Simulation summary

Crystal; Space group; System; Functional; Remark; Result
MgMnAu14; P4/mmm, tetragonal; neutral interstitial O, calculated in a cell of 32 atoms; DFT (r2SCAN); -; "electronic density of states near the Fermi level (within about 0.4 eV) 0.285 states/eV per atom; near-EF spin polarization -7.03 %"
Pt4SSe6Te; Cm, monoclinic; neutral Pt monovacancy (site 3 of 4), calculated in a cell of 24 atoms; hybrid DFT (HSE06); doubtful: a missing or small moment may come from starting with too little spin, or none; electronic density of states near the Fermi level (within about 0.4 eV) 0.389 states/eV per atom
Sr2Ti2AsSbOF2; I4mm, tetragonal; N atom occupying an O lattice site, 1 out of 4; DFT (PBEsol); -; electronic density of states near the Fermi level (within about 0.4 eV) 0.375 states/eV per atom
Y5BSe4; I4/m; -; hybrid DFT (HSE06); -; electronic density of states near the Fermi level (within about 0.4 eV) 0.280 states/eV per atom
In6AsSb5; P4mm, tetragonal; neutral Sb monovacancy (site 1 of 5), calculated in a cell of 24 atoms; DFT-LDA; -; electronic density of states near the Fermi level (within about 0.4 eV) 0.447 states/eV per atom
Pd3InSn2; Cmcm, orthorhombic; -; HISS; -; electronic density of states near the Fermi level (within about 0.4 eV) 0.375 states/eV per atom
Ta2Ge; Pnma, orthorhombic; Si atom occupying a Ge lattice site, 1 out of 8; hybrid DFT (HSE06); -; electronic density of states near the Fermi level (within about 0.4 eV) 0.287 states/eV per atom
In4Ga2N5As; P1; -; hybrid DFT (HSE06); -; electronic density of states near the Fermi level (within about 0.4 eV) 0.056 states/eV per atom
PdNi2Ge2; P1, triclinic; Au atom occupying a Pd lattice site (12-fold site), 1 out of 6; r2SCAN+SOC; -; electronic density of states near the Fermi level (within about 0.4 eV) 0.412 states/eV per atom
Ag9PdCu6; Pm; close pair; DFT (PBEsol); -; "electronic density of states near the Fermi level (within about 0.4 eV) 0.287 states/eV per atom; pair interaction energy E_int (negative values indicate attraction) 0.132 eV"
La2AuGe; P4/mmm; neutral Au interstitial, 32-atom cell; BLYP; -; electronic density of states near the Fermi level (within about 0.4 eV) 0.824 states/eV per atom
L12 TiPd3; -; W atom occupying a Ti lattice site, 1 out of 8; hybrid DFT (HSE06); -; electronic density of states near the Fermi level (within about 0.4 eV) 0.672 states/eV per atom
Ge3SiC; C2/m; P substituting for C, 1 in 6; SOGGA11; -; electronic density of states near the Fermi level (within about 0.4 eV) 0.121 states/eV per atom
YRh4Ga6; P-6m2, hexagonal; Au atom occupying a Rh lattice site (10-fold site), 1 out of 12; hybrid DFT (HSE06); -; electronic density of states near the Fermi level (within about 0.4 eV) 0.303 states/eV per atom
Sr2AuAg3Al4; P-4m2, tetragonal; neutral interstitial He, calculated in a cell of 30 atoms; DFT (PBEsol); -; electronic density of states near the Fermi level (within about 0.4 eV) 0.460 states/eV per atom
LaScPd2; P4/mmm, tetragonal; neutral La-on-Pd antisite, calculated in a cell of 32 atoms; hybrid DFT (HSE06); -; electronic density of states near the Fermi level (within about 0.4 eV) 0.690 states/eV per atom
ScV4Al8; I4/mmm, tetragonal; neutral vanadium monovacancy, calculated in a cell of 26 atoms; DFT (PBEsol); -; electronic density of states near the Fermi level (within about 0.4 eV) 0.780 states/eV per atom
HfTi2NbN4; P4mm, tetragonal; -; DFT (PBEsol); -; electronic density of states near the Fermi level (within about 0.4 eV) 0.404 states/eV per atom
MoSi2-type Au2Al; -; Ga atom occupying an Al lattice site, 1 out of 16; DFT (r2SCAN); -; electronic density of states near the Fermi level (within about 0.4 eV) 0.231 states/eV per atom
FePtO3; Cmmm, orthorhombic; -; DFT (PBEsol); doubtful; "electronic density of states near the Fermi level (within about 0.4 eV) 0.537 states/eV per atom; near-EF spin polarization -82.82 %"
ScZn2; P-62m, hexagonal; -; hybrid DFT (HSE06); -; electronic density of states near the Fermi level (within about 0.4 eV) 0.385 states/eV per atom
B2 ScZn; Pm-3m, cubic; Al atom occupying a Zn lattice site, 1 out of 16; hybrid DFT (HSE06); -; electronic density of states near the Fermi level (within about 0.4 eV) 0.560 states/eV per atom
TaNbC; P3m1, trigonal; -; DFT (PBEsol); -; electronic density of states near the Fermi level (within about 0.4 eV) 0.388 states/eV per atom
Sc4Bi4Te3Se; I4mm, tetragonal; -; r2SCAN+SOC; -; electronic density of states near the Fermi level (within about 0.4 eV) 0.309 states/eV per atom
Sr3In2Sn2; Immm; Ge substituting for Sn, 1 in 10; DFT (r2SCAN); -; electronic density of states near the Fermi level (within about 0.4 eV) 0.306 states/eV per atom
Pd3Sb2S2; I2_13, cubic; neutral Sb-on-S antisite, calculated in a cell of 28 atoms; rSCAN; -; electronic density of states near the Fermi level (within about 0.4 eV) 0.333 states/eV per atom
FePdNi6; P-6m2, hexagonal; Co atom occupying a Ni lattice site (site 1 of 2), 1 out of 18; hybrid DFT (HSE06); -; "electronic density of states near the Fermi level (within about 0.4 eV) 0.287 states/eV per atom; near-EF spin polarization -35.65 %; net spin magnetic moment per cell 28.11 μB; maximum spin magnetic moment on a single atom 3.448 μB"
primitive tetragonal YRh4B4; -; S atom occupying a B lattice site, 1 out of 16; DFT (PBEsol); -; electronic density of states near the Fermi level (within about 0.4 eV) 0.381 states/eV per atom
MoGa5; C2/c, monoclinic; -; DFT (PBEsol); -; electronic density of states near the Fermi level (within about 0.4 eV) 0.271 states/eV per atom
Cr4NiGaS8; F-43m, cubic; neutral S-on-Cr antisite, calculated in a cell of 28 atoms; DFT (r2SCAN); doubtful; "electronic density of states near the Fermi level (within about 0.4 eV) 0.209 states/eV per atom; near-EF spin polarization 78.92 %; net spin magnetic moment per cell 19.96 μB; maximum spin magnetic moment on a single atom 2.896 μB"
Ti4SiC2; Cmcm; -; DFT (r2SCAN); -; electronic density of states near the Fermi level (within about 0.4 eV) 0.458 states/eV per atom
Sr2FeAlO6; P4/mmm, tetragonal; -; optB88-vdW; -; "electronic density of states near the Fermi level (within about 0.4 eV) 0.328 states/eV per atom; near-EF spin polarization -11.53 %; maximum spin magnetic moment on a single atom 2.453 μB"